Calculated properties

1. Cs2CoTiS4 (space group #70): r²SCAN+rVV10 net magnetic moment μ 0.00 μB per atom
2. Cs2(PF6)F2 (space group C2/m): r2SCAN meta-GGA net magnetic moment μ 0.09 μB per atom